Computed values

NbZr2TiSi4 (Pm)
functional: DFT-PBE
mean distance between the niobium site and the 7 closest atoms: 2.676 Å